Calculated properties

GLLB-SC predicts that cristobalite-type germanium oxide (P4_12_12, #92) has a conduction-band effective mass of 0.51 m0. GGA-PBEsol predicts that Pb2Zr3O8 (C2/m) (on the lattice of Ca2Zr3O8) (remark: doubtful) has a conduction-band effective mass of 1.16 m0. GGA-PBEsol predicts that SiGe (P3m1, #156) has a conduction-band effective mass of 0.25 m0. mBJ predicts that GeC2N2Se2 (P-1) has a conduction-band effective mass of 0.83 m0. rev-vdW-DF2 gives NaAg2PCl6 (R3, #146) a conduction-band effective mass of 1.34 m0. WC gives Cs2KMoF6 (Fm-3m, #225) (remark: doubtful) a conduction-band effective mass of 4.96 m0. rVV10 predicts that C4H6N2S2Sn (Pmmn, #59) (at 1 GPa) has a conduction-band effective mass of 0.71 m0. rVV10 gives BSiSbN4 (R3, #146) a conduction-band effective mass of 0.61 m0. MVS predicts that titanite-type CaGe2O5 (C2/c, #15) (at 4 GPa) has a conduction-band effective mass of 0.37 m0. SCAN gives Ta2MoO8 (Cmm2, #35) (+2.25% shear strain between [010] and [001]) (remark: doubtful: the cells may differ in a second way, such as a distortion that only some of them made, so their differences needn't come from the stated change) a conduction-band effective mass of 1.79 m0. HSE gives potassium tellurate(VI) (I4/mmm, #139) a conduction-band effective mass of 0.65 m0. LDA gives C10H6B2F4N4 (C2/m, #12) a conduction-band effective mass of 3.45 m0.